gaseous PhCOOH⁺ (doublet, cation of: benzoic acid) was studied in ωB97X-D3(BJ), where its Hirshfeld spin population on the OH group equals 0.00, its lowest Hirshfeld spin population on one C atom that bears no H equals 0.00, its highest Hirshfeld spin population on one C atom that bears no H equals 0.04, its Hirshfeld spin population on the O atom that bears no H equals 0.01, its lowest Hirshfeld spin population on one CH group equals 0.03 and its highest Hirshfeld spin population on one CH group equals 0.36.